| Crystal | Space group | Case | Method | Result |
|---|---|---|---|---|
| PbGe3Te4 | R3m | at 3 GPa | PBEsol0 | calculated band gap 1.50 eV |
| PbSbSe₂I | C2/m | - | DFT-HSE06 | calculated band gap 1.34 eV |
| InMn₂Rh₃ | P4/mmm | ε_[001] = +1.6%, uniaxial | DFT-PBEsol | net magnetization 1.38 μ_B/atom |
| NdSb₂O₄Cl | P4/mmm | - | DFT-PBEsol | bulk modulus 85 GPa |